Simulation summary

According to GGA-PBE, the neutral point defect S_W in a sheet of WSSe (36-atom cell) (remark: doubtful) has an ionization potential (IP) of 5.06 eV.
At the HSE06@PBE level, the (001) surface of theta-Al2O3 (C2/m) (11.0 Å film) shows an ionization potential (IP) of 7.92 eV.
According to GGA-PBE, the neutral point defect V_Te (next to 3 Ge) in a sheet of GeBiSbTe4 (28-atom cell) (remark: doubtful) has an ionization potential (IP) of 4.60 eV.
According to PBE+D3(BJ), a sheet of InGaSe2 (R3m) (2 layers) (remark: doubtful) has an ionization potential (IP) of 5.75 eV.
According to GGA-PBEsol, the (110) surface of ScInN2 (P4/mmm) (4.6 Å film) has an ionization potential (IP) of 3.85 eV.
According to r²SCAN, MoTaO4 (001) (P2_1/c, monoclinic) (9.9 Å film) (remark: doubtful: the cells may differ in a second way, such as a distortion that only some of them made, so their differences needn't come from the stated change) has an ionization potential (IP) of 5.42 eV.
According to DFT-LDA, a two-dimensional crystal of BN (P-6m2, hexagonal) (1 layer) has an ionization potential (IP) of 6.08 eV.
At the r²SCAN level, ZnSe (110) (12.2 Å film) shows an ionization potential (IP) of 6.01 eV. Measurements on the (110) surface of ZnSe (F-43m) find an ionisation energy of 6.82 eV ((110) face, photothreshold).